Calculated properties

compound & symmetry & case & theory & remark & result \\
\hline
m-HfO$_2$ & - & interstitial H adjacent to Nb incorporated on the Hf sublattice, charge -1, spin 1/2, about C1 symmetry, nucleus: Nb with 1 H at 1.76 Å and 7 O at 2.08 to 2.32 Å, part of the defect and with the most spin & PBEsol on HSE06 geometries & - & N↑ − N↓ in the atom's Voronoi cell 0.699 electrons \\
hexagonal GaN & - & P incorporated on the N sublattice adjacent to P incorporated on the N sublattice, charge +1, spin 1/2, about Cs symmetry, nucleus: Ga with 2 N at 1.87 Å and 2 P at 2.23 Å, 2.23 Å from the atom with the most spin & r2SCAN on HSE06 geometries & this charge is never the stable one & N↑ − N↓ in the atom's Voronoi cell 0.045 electrons \\
zinc-blende GaP & F-43m & Sn on P's site, charge 0, spin 1/2, about C1 symmetry, nucleus: P with 4 Ga at 2.34 to 2.37 Å, 3.91 Å from the atom with the most spin & DD-PBE0 on HSE06 geometries & - & N↑ − N↓ in the atom's Voronoi cell 0.058 electrons \\
Si$_2$N$_2$O & Cmc2$_1$, orthorhombic & Cr incorporated on the Si sublattice, charge +1, spin 1/2, about C1 symmetry, nucleus: Si with 1 O at 1.61 Å and 3 N at 1.71 to 1.76 Å, 3.07 Å from the atom with the most spin & HSE06 & - & N↑ − N↓ in the atom's Voronoi cell 0.004 electrons; s contribution to the site's PAW-sphere spin magnetisation 0.001 electrons; l = 1 component of the spin population in the atom's PAW sphere 0.001 electrons; d-orbital spin population in the atom's PAW sphere 0.001 electrons \\
beta-Ga$_2$O$_3$ & - & Zr incorporated on the Ga sublattice adjacent to Li incorporated on the Ga sublattice, charge +1, spin 1, on the Ga site with 4 O at a mean 1.84 Å and the Ga site with 6 O at a mean 2.00 Å, about C1 symmetry, nucleus: Zr with 6 O at 2.03 to 2.17 Å, part of the defect, 4.85 Å from the atom with the most spin & r2SCAN on HSE06 geometries & - & N↑ − N↓ in the atom's Voronoi cell 0.000 electrons \\
C & Fd$\bar{3}$m, cubic & interstitial H adjacent to substitutional S, charge 0, spin 1/2, about Cs symmetry, nucleus: C with 4 C at 1.53 to 1.56 Å, 3.06 Å from the atom with the most spin, mean of 2 alike & r2SCAN on HSE06 geometries & - & N↑ − N↓ in the atom's Voronoi cell 0.009 electrons \\
alpha-quartz SiO$_2$ & - & Mg incorporated on the Si sublattice adjacent to Ge incorporated on the Si sublattice, charge -1, spin 1/2, about C1 symmetry, nucleus: Si with 4 O at 1.61 to 1.62 Å, 5.78 Å from the atom with the most spin & r2SCAN on HSE06 geometries & HSE06, which gave the structure, may spread the hole too far & N↑ − N↓ in the atom's Voronoi cell 0.000 electrons \\
monoclinic ZrO2 & P21/c & Os on Zr's site, charge -3, spin 1/2, about C1 symmetry, nucleus: Zr with 7 O at 2.10 to 2.25 Å, 2.9 Å from the atom with the most spin & r2SCAN on HSE06 geometries & this charge is never the stable one & N↑ − N↓ in the atom's Voronoi cell -0.030 electrons \\